Simulation summary

Calculations on the transition state for gas-phase ligand exchange between AlH(CH$_{3}$)$_{2}$ and SiH$_{2}$I$_{2}$ to give Al(CH$_{3}$)$_{2}$I and SiH$_{3}$I (singlet path) with ωB97X-D3(BJ) yield a r(Al–H) for the bond being broken of 1.72 Å, a MBO of the breaking Al–H bond of 0.37, a r(Si–I) for the bond being broken of 2.73 Å, a MBO of the breaking Si–I bond of 0.64, an incipient Al–I bond distance of 2.60 Å and a MBO of the forming Al–I bond of 0.67. With transition-state theory on r2SCAN+rVV10, we obtain for the reaction Ru(dmbd)(CO)3 → Ru(dmbd)(CO)2* + CO* (Ru(dmbd)(CO)3 = tricarbonyl(2,3-dimethylbutadiene)ruthenium) at a full inhibitor layer of bis(dimethylamino)dimethylsilane (bound by SiMe2(NMe2)2 → SiC6H17N2* + ½ H2; 1.9 per nm²) on bare Ru(0001) (1.57 nm² cell, gas at 10 Pa) (remark: not checked against measurements; from a constrained structure, not a true saddle; the inhibitors move aside, over an unknown barrier; the top may be a constrained point on the way into the layer; with estimated vibrations) a log10(ν / s⁻¹) of the reaction out of the adsorbed state at 250 °C of 12.1 and a log10 of the forward rate constant from the adsorbed state (s⁻¹) at 250 °C of -0.5. With r2SCAN+rVV10, we obtain for EtOH adsorbed on Ge(100)-(2×1), with one OH and one H on each dimer, and every OH on the same side of the row (coverage 0.78 per nm², intact) a min. d(H···O), H-bond with surface O-H as the donor of 1.71 Å and a maximum change in O–H bond length upon adsorption of 0.017 Å. Calculations on the reaction Si-O + HF → Si-F + H-O of one molecule with one Si-O bond in low-density amorphous SiO$_{2}$ network (mean over 3 typical bonds) with rev-vdW-DF2 on r2SCAN+rVV10 geometries (remark: the same calculation in r2SCAN+rVV10 missed its lab check on reaction energies; the glass is a bond-switching model; at some sites the attacked bond doesn't fully break) yield a reaction energy ΔE referenced to the isolated molecule and the bare glass, negative if favorable of 0.43 eV. Calculations on the reaction MoCl5 → MoCl4* + Cl* at a full inhibitor layer of bis(dimethylamino)dimethylsilane (bound by SiMe2(NMe2)2 + H* → SiC4H12N* + C2H7N; 1.8 per nm²), less one molecule per cell, on amorphous Al2O3 with 7.2 OH per nm² (1.11 nm² cell, gas at 10 Pa) with transition-state theory on HSE06-D3(BJ)//r2SCAN+rVV10 (remark: not checked against measurements; its electronic state is in doubt; one patch of a glass that a learned potential made; the product can fall back, so it assumes a further step that takes 1 s; the slab has a lower form; with estimated vibrations) yield a lg(r$_{net}$ / s⁻¹) per site, competing pathways excluded, T = 250 °C of -1.9, a lg(r$_{net}$ / s⁻¹) per site, competing pathways excluded, T = 400 °C of -1.9 and a lg(r$_{net}$ / s⁻¹) per site, competing pathways excluded, T = 550 °C of -3.9. With harmonic transition-state theory on rev-vdW-DF2, we obtain for SiHBr$_{3}$(a) → SiBr$_{3}$(a) + H(a) on the W(110) facet (remark: this method missed its lab check on barriers; it probably has a faster way to split; the saddle is mainly another motion than the bond's breaking) a log10(k$_{1}$/s⁻¹), forward step, T = 200 °C of 10.0, a log10(k$_{1}$/s⁻¹), forward step, T = 300 °C of 10.4, a log10(k$_{1}$/s⁻¹), forward step, T = 400 °C of 10.6, a log10 of the site-normalized backward rate constant in s⁻¹ at unit coverages, 300 °C of -8.5 and a log10 of the reactive uptake coefficient per gas-surface collision at T = 300 °C of 0.0. Calculations on substitutional Zr on the W site in freestanding 2H-WTe$_{2}$ monolayer with HSE06 (remark: such sites, shapes and spins missed their lab check) yield a shortest Zr–Te bond length, charge state +1 of 2.84 Å, a q$_{Bader}$(Zr), charge state +1 of 1.62 e, a shortest Zr–Te bond length, charge state 0 of 2.82 Å, a q$_{Bader}$(Zr), charge state 0 of 1.61 e, a net magnetic moment from spin at q = -1 of 1 μ_B and a shortest Zr–Te bond length, charge state -1 of 2.80 Å. Calculations on scandium substituting for titanium at the 180-degree domain wall on (100) in tetragonal PbTiO$_{3}$ (with a and b clamped to SrTiO3, charge -1, defect at (0.5, 0.5, 0.5) of the non-polar parent's cell, one defect per 65 Å² of wall) with r2SCAN+rVV10 (remark: not checked against measurements; uncorrected for its images' field, which can attract the wall) yield a defect–domain-wall binding energy (positive = attractive) of 0.106 eV and an abs(ΔE) between the two domains of 0.000 eV.